Calculated properties

Crystal  Symmetry  Case  Method  Remark  Result
CuAuAl₂Te₄  I4̄  -  r2SCAN+rVV10  -  max. phonon frequency 333 cm^-1; highest zone-centre LO frequency 329 cm^-1; phonon band centre 150 cm^-1; Debye temperature from the mean phonon frequency 289 K; largest phonon DOS gap 115 cm^-1; energy of zero-point lattice vibrations 28.0 meV atom⁻¹
CaZn₂P₂  P3̄m1  CB electrons  HSE06 with spin–orbit coupling  -  thermoelectric power (TEP) at 600 K with doping of 1e+18 per cubic centimetre -610 μV/K; thermoelectric power (TEP) at 600 K with doping of 1e+19 per cubic centimetre -412 μV/K; thermoelectric power (TEP) at 600 K with doping of 1e+20 per cubic centimetre -222 μV/K; thermoelectric power (TEP) at 600 K with doping of 1e+21 per cubic centimetre -76 μV/K
Mn3PtO8  R-3m  -  r2SCAN+U+rVV10  -  mean on-site force constant Φii of Mn 431 N/m; mean on-site force constant Φii of Pt 720 N/m; mean on-site force constant Φii of O 251 N/m
Co₃MnSe₄  P4̄3m  -  r2SCAN+U and PBEsol+U  signs depend on the cell's orientation  d14 -10.5 pC/N
LaCr₃(BO₃)₄  R32  -  r2SCAN+U and HSE06  signs depend on the cell's orientation  d11 7.1 pC/N; d14 -13.7 pC/N
Sr₇Nb₆O₂₁  R3̄  -  r2SCAN meta-GGA  has imaginary modes; may be too low, without LO-TO splitting  max. phonon frequency 834 cm^-1
Cr₂S₃  P2₁/m  temperature: 600 K  r2SCAN meta-GGA  -  upper cut-off frequency enclosing 50% of the integrated spectral thermal conductivity κ(ω) for 100 nm grains 91 cm^-1; upper cut-off frequency enclosing 90% of the integrated spectral thermal conductivity κ(ω) for 100 nm grains 180 cm^-1
rhombohedral HoOF  -  temperature: 600 K  r2SCAN meta-GGA  -  intragrain lattice thermal conductivity along a for a grain size of 100 nm 3.1 W/(m·K); intragranular κ_lat along the b axis (grain size 100 nm) 3.1 W/(m·K); intragranular κ_lat along the c axis (grain size 100 nm) 2.2 W/(m·K)